Crystal	Space group	System	Method	Remark	Result
ZnGaF5	Immm	-3% uniaxial strain along [100]	PET-MAD-S 1.6+D3(BJ) (machine-learned potential)	-	volume per atom 12.1 Å^3/atom
V5W3Pd4	Imm2	-	PET-OMat-S (machine-learned potential)	without LO-TO splitting	ω_max(Γ) 281 cm⁻¹
PbCdS2	R-3m	at 1.5 GPa	r2SCAN	-	lattice constant a 4.011 Å; lattice parameter c 19.69 Å; theoretical density 6.970 g/cm3; mean distance to the closest neighbouring atom 2.792 Å; average distance from the Cd site to its 6 nearest neighbors 2.743 Å
NiPt5Cu4	P4/mmm	-	PBEsol+DMFT	-	largest screened d-shell local moment in the paramagnetic phase 0.455 Bohr magnetons; highest instantaneous on-site magnetic moment of the d electrons 1.075 Bohr magnetons; ratio of the quasiparticle effective mass to the band mass 1.257
Ru6Al5Ge	Cmmm	-	r2SCAN	-	formation energy -0.68 eV/atom
Ag8Al	I4/mmm	-	PBEsol	-	bulk elastic modulus 120 GPa
BiPSe3	P21/m	-	PBE0	-	calculated E_g^dir 1.685 eV
CaIn2	P63/mmc	+3% biaxial strain in the (11-20) plane	PBEsol	-	calculated bandgap energy 0.00 eV
Ag5Au2	C2/m	+2% biaxial strain in the (100) plane, other dimensions held	r2SCAN	-	mean distance to the closest neighbouring atom 2.927 Å; shortest center-to-vertex distance in the Au coordination polyhedron 2.927 Å; longest Au–X distance (X = first-shell neighbor) 3.005 Å
ordered GeS0.4Se1.6	C2/m	on the lattice of Sn5S2Se8	rev-vdW-DF2	-	electronic DOS in a window of about ±0.4 eV centered on the Fermi energy 0.434 states/eV per atom
ordered IrGe0.5Si0.5	P4/nmm	-	PET-OMat-S (machine-learned potential)	-	formation energy -0.27 eV/atom
cobalt diphosphide	Pa-3	-	PBEsol	-	volume per atom 12.9 Å^3/atom
TiCoSi	F-43m	-	r2SCAN	-	formation energy -0.54 eV/atom
Fe2Pd4SeS3	Cm	-	r2SCAN	-	electronic DOS in a window of about ±0.2 eV centered on the Fermi energy 0.505 states/eV per atom
MnFe3Co2Pd4	Pmm2	-	r2SCAN	-	volume per atom 13.5 Å^3/atom
Mg3La3Pt2Li	P-62m	-	PET-OMat-S (machine-learned potential)	-	arithmetic mean of the Voigt and Reuss shear moduli 20.13 GPa; Hill-averaged Young's modulus 53.53 GPa; elastic stiffness constant C11 74.46 GPa; elastic stiffness constant C12 35.07 GPa; elastic stiffness constant C13 45.64 GPa; elastic stiffness constant C33 70.99 GPa